DFT results

* SnPt2Rh (P4/mmm), -1.2% uniaxial strain parallel to [110]: PBEsol+DMFT largest screened d-shell local moment in the paramagnetic phase 0.122 Bohr magnetons, largest instantaneous d-shell magnetic moment 1.202 Bohr magnetons, quasiparticle mass renormalisation 1.107
* Ni2MnO6 (P-31m): PBEsol+DMFT largest screened d-shell local moment in the paramagnetic phase 2.844 Bohr magnetons, largest instantaneous d-shell magnetic moment 3.075 Bohr magnetons